compound	space group	functional	birefringence Δn at 589 nm for a photon energy below the direct gap	sub-direct-gap refractive index n(589 nm)
Al5Nb3O12	P-3c1	r2SCAN+rVV10 with independent particles and HSE06's gap, at 589 nm	0.831	2.59